First-principles data

Calculations on 4H-carborundum with DFT-PBE yield a calculated density of 3.172 g/cm3, an avg. NN distance rNN of 1.894 Å, an a-axis lattice constant of 3.094 Å, a c of 10.13 Å and a shortest Si nearest-neighbor distance of 1.893 Å. When it is measured, the density is 3.16 g/cm³ (4H) and a = 3.1 Å (4H).